According to r2SCAN, BiTiNbO6 (P1, #1) has a mean Bader basin volume (Bi) of 17.9 Å³, a mean Bader basin volume (Ti) of 7.1 Å³, a mean Bader basin volume (Nb) of 9.3 Å³ and a mean Bader basin volume (O) of 14.4 Å³.
According to r2SCAN, Na2Te4O9 (P-1, #2) has a mean Bader basin volume (Na) of 8.9 Å³, a mean Bader basin volume (Te) of 18.4 Å³ and a mean Bader basin volume (O) of 15.9 Å³.